DFT results

Compound	Case	Method	Mean C–C distance (defect C to 3 neighbours) [angstrom]	d(F–Si) at the defect [angstrom]
4H-silicon carbide	C-on-Si antisite neighboring a F dopant on a C site, 4H polytype, charge state 0, point group Cs	HSE06 at r²SCAN's lattice	1.569	1.616